Compound & Space group & Theory & Remark & V/N [Å³/atom] \\
\hline
orthorhombic Nb$_{2}$WVO$_{8}$ & Cmmm & SevenNet-0 (machine-learned potential) & not the ground state & 12.1 \\